Simulation summary

Formula & Space group & System & Functional & Result \\
\hline
La$_{2}$YAu$_{2}$Zn$_{2}$Si$_{4}$ & Immm & - & r2SCAN meta-GGA & EFG tensor eigenvalue V$_{zz}$ for La -2.38 ×10²¹ V/m²; η$_{Q}$(La) 0.60; abs(C$_{Q}$) for La 11.9 MHz; highest La NQR frequency 2.45 MHz; EFG tensor eigenvalue V$_{zz}$ for Y -4.29 ×10²¹ V/m²; η$_{Q}$(Y) 0.03 \\
Zn$_{2}$Sc$_{2}$O$_{5}$ & R3m & - & r2SCAN shifted to the HSE06 gap & optical absorption edge at 1 μm⁻¹ (direct transitions only) 4.27 eV; calculated optical absorption onset relative to E$_{g}$ 0.01 eV; optical absorption edge at 10 μm⁻¹ (direct transitions only) 5.47 eV; α$_{dir}$(589 nm) 0.00 per μm; ideal solar cell efficiency for a 0.5 μm thick absorber with direct absorption only 0.0 % \\
Fe$_{2}$AsSe$_{3}$ & Pm & - & r2SCAN meta-GGA & resistivity × MFP, worst axis 429 ×10⁻¹⁶ Ω m² \\
CaPtAg & Imma & - & r2SCAN meta-GGA & ħω_p (intraband, unscreened) 4.35 eV; smallest eigenvalue of the unscreened plasma frequency tensor 4.24 eV; first (lowest) plasmon energy 9.04 eV; plasmonic figure of merit −ε′/ε″ at 633 nm 0.52; solar-weighted absorptance of an optically thick sample 39 %; luminous transmittance of a 10 nm thick film 35 % \\
CuRhS$_{2}$ & R-3m & - & r2SCAN meta-GGA & Cu–S nearest-neighbor distance 2.13 Å; Rh–S nearest-neighbor distance 2.37 Å \\
HfCo$_{4}$In & F-43m & - & r2SCAN meta-GGA & reflectance trough wavelength 390 nm; reflectance R(λ$_{dip}$) 50 % \\
K$_{2}$MnI$_{2}$Br$_{4}$ & C2/m & - & r2SCAN+U+rVV10 & magnetization 0.12 T; spin polarization at the Fermi level 100 % \\
GdRuGe & Pnma & 155Gd Mössbauer spectrum & r2SCAN meta-GGA & Gd Mössbauer isomer shift with respect to a source in SmPd$_{3}$ 0.33 mm/s; eQV_zz(Gd) 3.02 mm/s; EFG tensor eigenvalue V$_{zz}$ for Gd 6.85 ×10²¹ V/m²; η$_{Q}$(Gd) 0.54 \\
Nb6Mo5Si & Immm & - & r2SCAN meta-GGA & electron occupation of the 4d subshell per niobium atom 4.2; occupied Nb 4d band center relative to the Fermi level -2.32 eV; electron occupation of the 4d subshell per molybdenum atom 5.3; occupied Mo 4d band center relative to the Fermi level -2.17 eV; electron occupation of the 3p subshell per silicon atom 2.9; occupied Si 3p band center relative to the Fermi level -3.69 eV \\
Fe$_{3}$Ni$_{4}$ & Immm & - & r2SCAN meta-GGA & average volume per atom 11 Å^3/atom \\
Rb2KInF6 & Fm-3m & - & r2SCAN meta-GGA & linear pressure coefficient of E$_{g}$ 71.3 meV/GPa; calculated derivative of the band gap with respect to ln V -2.75 eV; calculated rate of change of the minimum vertical gap with the natural logarithm of volume -4.50 eV; bulk modulus (K) 38.7 GPa \\
Fr3Rb5H8 & R-3m & - & r2SCAN+SOC & r2SCAN+SOC band gap 2.40 eV \\
AgMnO$_{3}$ & Cmmm & - & r2SCAN+U & absorption cross section per unit volume of a small sphere in water from 400 to 700 nm 13 μm²/μm³; absorption cross section per unit volume of a small sphere in water from 700 to 1350 nm 4.2 μm²/μm³ \\
SrMgPt & Pnma & - & r2SCAN meta-GGA & average QTAIM charge of Sr 1.30 e; average QTAIM charge of Mg 1.39 e; average QTAIM charge of Pt -2.69 e \\
SrY$_{2}$Zn$_{6}$ & P6/mmm & - & r2SCAN meta-GGA & width of the hyperbolic frequency range 0.00 eV; average interband ε₂ between 800 and 2500 nm 31 \\
MgRuPt6 & C2/m & - & r2SCAN meta-GGA & magnetization M 0.3 μB/atom \\